DFT results

Within PBEsol, monoclinic ordered Ge0.5625Si0.4375 (Pm) (under biaxial strain of +1.2% in the (100) plane) is found to have an energy relative to the unstrained cell of 3.414 meV/atom and a mean in-plane stress, positive in tension of 2.091 GPa.